Ba2Zr7O16(11-26) slab (R-3) by r²SCAN+rVV10 → surface energy γ 1.32 J/m2
Bi2SeS2 (R3m) by r²SCAN+rVV10 → net magnetization 0.00 Bohr magnetons per atom
Ag2ZnSnTe4 (I-4) by AMSET (on HSE06's bands) → μn (photodiode) 1723.2 cm² V⁻¹ s⁻¹, hole mobility in the photodiode 173.8 cm² V⁻¹ s⁻¹
ordered Hf0.875Zr0.125O2 (P1) by DFT (r2SCAN) → phononic thermal conductivity κph parallel to the crystallographic a axis at 300 K from the BTE at the r2SCAN level 9.39 W/mK, lattice thermal conductivity along the b axis at 300 K (BTE, r2SCAN) 9.24 W/mK, lattice thermal conductivity along the c axis at 300 K (BTE, r2SCAN) 8.27 W/mK, r2SCAN BTE mean free path Λ50 at 50% thermal conductivity accumulation at 300 K 62.0 nm, r2SCAN-BTE orientationally averaged lattice thermal conductivity at 300 K in the isotopically pure limit 9.16 W/mK, 4-phonon to total scattering rate ratio for heat-carrying modes (phonon BTE, r2SCAN, 300 K) 2.5 %
Cu2MoSe4 (I-42m) by rev-vdW-DF2 → net magnetization 0.00 Bohr magnetons per atom
ZnSnO2 (C2/m) by DFT (r2SCAN) → shear modulus 16 GPa, Young's modulus 43 GPa
Ti8CN2 (C2/m) by DFT (r2SCAN) → volume 13.6 Å3/atom
SiTe (Cmc2_1) by strained cells' levels (r²SCAN, without spin-orbit coupling) → electron deformation potential 3.3 eV